Computed values

Within TM, LaZnSi in #194 is found to have a ΔHf of -0.70 eV atom⁻¹.